First-principles data

Q: What does r2SCAN with HSE06 band edges give for Pd3Y on amorphous SiO2 (remark: a learned potential made the glass; doubtful)?
A: The barrier height ΦBp is 5.129 eV.

Q: What does r2SCAN+rVV10 with HSE06 band edges give for P63/mmc Ti2AlN(0001) on Fd-3m ZnAl2O4(111) (remark: this method failed a lab check: a barrier's change between two metals on one substrate)?
A: The barrier height ΦBn is 1.74 eV and the barrier height ΦBp is 4.30 eV.